Computed values

Ga2InLi2Ge2P in P3m1, #156 was studied in vdW-DF3-opt2, where its formation energy equals -0.3 eV per atom.
sodium yttrium tin telluride (NaYSnTe3) in C2/m, #12 (temperature: 600, bands: hse06, carriers: holes, doping: 19) was studied in phonons at Γ and the response to a field (r²SCAN+rVV10), where its polar phonon's effective energy equals 13 meV.
ZnAs in Pbca was studied in HSE06, where its formation energy equals -0.2 eV per atom.
Mg2NaKH2F4 in Cmmm, #65 was studied in r²SCAN+rVV10, where its bulk modulus equals 59 GPa.
Within PBE0, SrBrF5 in P21/m, #11 is found to have a magnetic moment of 0.0 μB per atom.
A (110) slab of yttrium sulfide (Y3S4) in Pm-3m, #221 was studied in r2SCAN, where its work function equals 2.9 eV.
Ag2AlBO4 in I-4 was studied in r2SCAN, where its density equals 6.07 g/cm³, its energy above competing phases equals 71 meV/atom and its cohesive energy equals 5.22 eV/atom.
platinum tin sulfide (Pt15Sn14S18) in R3, #146 was studied in HSE06, where its calculated band gap equals 0.3 eV.
Within r2SCAN, nickel iridium silicide (NiIrSi) in Pnma, #62 is found to have a density of 12.80 g/cm³, an energy above competing phases of 30 meV/atom, a cohesive energy of 6.03 eV/atom and a states at Fermi level of 0.60 per eV per atom.
YHfN2 in Fd-3m was studied in r2SCAN, where its volume equals 13 Å³ per atom.
InAgSrBaP2H2 in Pmna, #53 was studied in r2SCAN, where its magnetic moment equals 0.0 μB per atom.
Within r²SCAN+rVV10, 3C-SiC (temperature: 300) is found to have a lattice thermal conductivity along c at 300 K by the Boltzmann equation in r2SCAN of 501.21 W/(m K). In experiments on it, the thermal conductivity is 490 W/(m K) (β (3C), single crystal, 300 K).
GdYCu2O4 in P-3m1 (temperature: 300) was studied in Boltzmann equation in r²SCAN (remark: without scattering by spins), where its mean lattice thermal conductivity at 300 K by the Boltzmann equation in r2SCAN equals 15.01 W/(m K), its lattice thermal conductivity in r2SCAN at 300 K in the worst direction equals 14.5 W/(m K) and its ratio of the best direction's lattice thermal conductivity to the worst's at 300 K by the Boltzmann equation in r2SCAN equals 1.11.
Within r2SCAN, intermetallic Mo2In8Ga in P4/mmm, #123 is found to have a density of 7.34 g/cm³, a cohesive energy of 3.00 eV/atom and a states at Fermi level of 0.319 per eV per atom.
Within HSE06, Ge2O3Se in C2, #5 is found to have a calculated band gap of 3.6 eV.
Within r2SCAN, intermetallic LiNbIr6 in P-6m2, #187 is found to have a calculated band gap of 0.0 eV.